[r²SCAN+rVV10] In2TeO6 (indium tellurate) [P321], (11-20) slab: ionization energy (IE) calculated with a semilocal XC functional = 7.17 eV, electron affinity (semilocal DFT) = 4.88 eV